antimonselite (antimony selenide), -2% isotropic strain within the (100) plane | rVV10 | lowest zone-center optical phonon frequency (negative if imaginary) 10.35 cm^-1
C15 TiCr2, +1.5% isotropic strain within the (001) plane | DFT-r2SCAN | lowest zone-center optical phonon frequency (negative if imaginary) 227.6 cm^-1
Ba2Zn2AsSbF2 (P4mm, No. 99), -1.5% uniaxial strain parallel to [100] | GAM (remark: doubtful: the k-mesh, or the interpolation on it, may be too coarse) | lowest zone-center optical phonon frequency (negative if imaginary) -28.67 cm^-1
SrLuSb (I4/mmm, No. 139) | DFT-r2SCAN | lowest zone-center optical phonon frequency (negative if imaginary) 72.09 cm^-1